First-principles data

compound  case  method  remark  result
amorphous In-Zn oxide (In:Zn = 1:5)  O atom (bonded to 4 Zn; 3.95 Å from the defect) at interstitial H (charge +1; as a hydroxyl; nearest metals Zn at 2.3 Å, Zn at 2.4 Å, Zn at 2.6 Å, Zn at 2.7 Å and Zn at 2.8 Å)  HSE06 on r²SCAN geometries  such values missed their lab check; a learned potential made the glass; includes a lasting rearrangement of the glass  C_Q(¹⁷O) -2.04 MHz
SiH₂Cl₂* → SiHCl₂* + H* on TaSi₂(101̄2), Si-terminated, 3.9 N(CH₃)₂ nm⁻² precoverage  slab cell with a surface area of 1.53 nm²  RPBE//rev-vdW-DF2  the layer rearranges into a higher form than its reference, and a lower one may exist; the surface itself rearranges; getting through the layer probably has a higher barrier  activation energy of the reverse reaction from the separately adsorbed products 0.04 eV